{"compound": "amorphous SiO2 with 4.1 OH per nm²", "system": "reaction O-[C5H13O2Si]* + RuCp2 → O-Ru(C5H5)* + [C5H13O2Si]C5H5 (RuCp2 = bis(cyclopentadienyl)ruthenium) at a full inhibitor layer of trimethoxy(propyl)silane (bound by Si(nPr)(OMe)3 + H* → SiC5H13O2* + CH4O; 2.8 per nm²), 1.45 nm² cell, gas at 10 Pa", "method": "transition-state theory on HSE06-D3(BJ)//r²SCAN+rVV10", "remark": "not checked against measurements; from a constrained structure, not a true saddle; one patch of a glass that a learned potential made; the final products' energy is unknown; the slab has a lower form; with estimated vibrations", "log10 of the net rate per site in s⁻¹, ignoring competing reactions (150 °C)": -61.5, "log10 of the net rate per site in s⁻¹, ignoring competing reactions (250 °C)": -49.9, "log10 of the net rate per site in s⁻¹, ignoring competing reactions (350 °C)": -42.0}
{"compound": "bare Cu(111)", "system": "reaction [C2H5O]* + Hf(OtBu)4 → OtBu* + [C2H5O]Hf(OtBu)3 (Hf(OtBu)4 = tetrakis(tert-butoxo)hafnium) at a full inhibitor layer of ethanol (bound by EtOH → C2H5O* + ½ H2; 4.7 per nm²), less one molecule per cell,, 1.48 nm² cell, gas at 10 Pa", "method": "transition-state theory on r²SCAN+rVV10", "remark": "not checked against measurements; from a constrained structure, not a true saddle; with estimated vibrations", "log10 of the net rate per site in s⁻¹, ignoring competing reactions (150 °C)": -8.7, "log10 of the net rate per site in s⁻¹, ignoring competing reactions (250 °C)": -7.9, "log10 of the net rate per site in s⁻¹, ignoring competing reactions (350 °C)": -7.3}
{"compound": "OH-terminated amorphous HfO2 (6.7 OH nm⁻²)", "system": "reaction [C4H10O3P]H* + MoCl5 → [C4H10O3P]MoCl4* + HCl at a full inhibitor layer of butylphosphonic acid (bound by BuPO3H2 + OH* → PC4H10O3* + H2O; 3.3 per nm²), 1.19 nm² supercell, gas pressure 10 Pa", "method": "transition-state theory on optB88-vdW//r²SCAN+rVV10", "remark": "not checked against measurements; an unconfirmed saddle; one patch of a glass that a learned potential made; the separated products may be too high; with estimated vibrations", "log10 of the net rate per site in s⁻¹, ignoring competing reactions (250 °C)": -1.9, "log10 of the net rate per site in s⁻¹, ignoring competing reactions (400 °C)": -1.4, "log10 of the net rate per site in s⁻¹, ignoring competing reactions (550 °C)": -1.2}
{"compound": "OH-terminated amorphous Al2O3 (7.2 OH nm⁻²)", "system": "reaction O-H* + AlMe2(OiPr) → O-AlMe2* + iPrOH (AlMe2(OiPr) = isopropoxodimethylaluminium) at a full inhibitor layer of acetic acid (bound by AcOH + OH* → C2H3O2* + H2O; 5.4 per nm²), 1.11 nm² supercell, gas pressure 10 Pa", "method": "transition-state theory on rev-vdW-DF2//r²SCAN+rVV10", "remark": "not checked against measurements; one patch of a glass that a learned potential made; the reference layer relaxed to a lower form; the slab has a lower form; with estimated vibrations", "log10 of the net rate per site in s⁻¹, ignoring competing reactions (150 °C)": -22.4, "log10 of the net rate per site in s⁻¹, ignoring competing reactions (250 °C)": -19.2, "log10 of the net rate per site in s⁻¹, ignoring competing reactions (350 °C)": -17.0}
{"compound": "clean (110) facet of W", "system": "reaction Hf(NEtMe)4 → C12H31HfN4* + H* (by C-H scission; Hf(NEtMe)4 = tetrakis(ethylmethylamido)hafnium) at a full inhibitor layer of (dimethylamino)trimethylsilane (bound by SiMe3(NMe2) → SiC5H14N* + ½ H2; 2.0 per nm²), less one molecule per cell,, 1.48 nm² supercell, gas pressure 10 Pa", "method": "transition-state theory on r²SCAN+rVV10", "remark": "not checked against measurements; with estimated vibrations", "log10 of the net rate per site in s⁻¹, ignoring competing reactions (150 °C)": 4.1, "log10 of the net rate per site in s⁻¹, ignoring competing reactions (250 °C)": 4.1, "log10 of the net rate per site in s⁻¹, ignoring competing reactions (350 °C)": 4.0}
{"compound": "a-Si3N4 slab terminated by NH2 (4.3 nm⁻²) and NH (4.3 nm⁻²)", "system": "reaction Mo(CO)6 → Mo(CO)5* + CO at a full inhibitor layer of CF3COOH (bound by CF3COOH + NH2* → C2O2F3* + NH3; 3.4 per nm²), less one molecule per cell,, 1.16 nm² supercell, gas pressure 10 Pa", "method": "transition-state theory on r²SCAN+rVV10", "remark": "not checked against measurements; its edge-sharing tetrahedra may be unusually reactive; one patch of a glass that a learned potential made; the slab has a lower form; with estimated vibrations", "log10 of the net rate per site in s⁻¹, ignoring competing reactions (150 °C)": -10.6, "log10 of the net rate per site in s⁻¹, ignoring competing reactions (250 °C)": -8.8, "log10 of the net rate per site in s⁻¹, ignoring competing reactions (350 °C)": -7.5}
{"compound": "silicon (100) surface, 2×1 dimer reconstruction, with one hydrogen atom on each dimer atom", "system": "reaction Si-H* + HfCp(NMe2)3 → Si-Hf(C5H5)(NMe2)2* + HNMe2 (HfCp(NMe2)3 = (cyclopentadienyl)tris(dimethylamido)hafnium), 1.18 nm² supercell, gas pressure 10 Pa", "method": "transition-state theory on r²SCAN+rVV10", "remark": "this method missed its lab check on sticking probabilities", "log10 of the net rate per site in s⁻¹, ignoring competing reactions (150 °C)": -2.2, "log10 of the net rate per site in s⁻¹, ignoring competing reactions (250 °C)": -2.2, "log10 of the net rate per site in s⁻¹, ignoring competing reactions (350 °C)": -2.2, "log10 of the net rate per site in s⁻¹, ignoring competing reactions (450 °C)": -2.2}
{"compound": "clean (0001) facet of Ru", "system": "reaction Hf(NMe2)4 → C8H23HfN4* + H* (by C-H scission; Hf(NMe2)4 = tetrakis(dimethylamido)hafnium) at a full inhibitor layer of trimethoxy(propyl)silane (bound by Si(nPr)(OMe)3 → SiC6H15O3* + ½ H2; 1.9 per nm²), 1.57 nm² supercell, gas pressure 10 Pa", "method": "transition-state theory on optB88-vdW//r²SCAN+rVV10", "remark": "not checked against measurements; assumes that the H is carried off; with estimated vibrations", "log10 of the net rate per site in s⁻¹, ignoring competing reactions (150 °C)": -11.7, "log10 of the net rate per site in s⁻¹, ignoring competing reactions (250 °C)": -10.7, "log10 of the net rate per site in s⁻¹, ignoring competing reactions (350 °C)": -10.1}
{"compound": "clean TiN (100) facet", "system": "reaction [C2H5O]* + Hf(NMe2)4 → NMe2* + [C2H5O]Hf(NMe2)3 (Hf(NMe2)4 = tetrakis(dimethylamido)hafnium) at a full inhibitor layer of ethanol (bound by EtOH → C2H5O* + ½ H2; 6.7 per nm²), 1.78 nm² supercell, gas pressure 10 Pa", "method": "transition-state theory on r²SCAN+rVV10", "remark": "not checked against measurements; from a constrained structure, not a true saddle; the final products' energy is unknown; with estimated vibrations", "log10 of the net rate per site in s⁻¹, ignoring competing reactions (150 °C)": -46.2, "log10 of the net rate per site in s⁻¹, ignoring competing reactions (250 °C)": -38.8, "log10 of the net rate per site in s⁻¹, ignoring competing reactions (350 °C)": -33.7}